1. Li₄Mg₄BiAs₃ [P-43m, no. 215]: PET-OMAD-S (machine-learned potential) transverse elastic wave velocity in the polycrystal 2.823 km/s, θD^el 337.8 K
2. Au₅InSn₆ [P-3m1, no. 164]: r²SCAN-L near-Fermi-level density of states (DOS, window half-width ≈ 0.4 eV) 0.413 states/eV per atom
3. A15 Nb₃Au, point defect Zr_Nb, 1 in 24: r²SCAN+D3(BJ)-ATM near-Fermi-level density of states (DOS, window half-width ≈ 0.4 eV) 1.113 states/eV per atom
4. indium orthovanadate-V, point defect Bi_In, 1 in 4: hybrid DFT (HSE06) calculated max. energy gap near EF 2.470 eV, calculated gap between the highest occupied and lowest unoccupied levels 2.470 eV
5. Rb₃RhCl₂F₄ [C2/m, no. 12]: DFT (PBEsol) (remark: doubtful) average electron effective mass 3.46 m_0
6. α-molybdenum diboride [P6/mmm, no. 191]: r²SCAN+rVV10 near-Fermi-level density of states (DOS, window half-width ≈ 0.2 eV) 0.478 states/eV per atom, avg. Fermi velocity vF 6.663 10⁵ m/s
7. ScHf2Al9 [P4/mmm]: r²SCAN+SOC near-Fermi-level density of states (DOS, window half-width ≈ 0.4 eV) 0.346 states/eV per atom
8. Co₂NiAg(110) surface [P4mm, no. 99], 5.5 Å film: DFT (PBEsol) mean nearest-neighbour (NN) spacing 2.406 Å, height difference between the highest and lowest nuclei in the film 4.096 Å, shortest interatomic distance 2.289 Å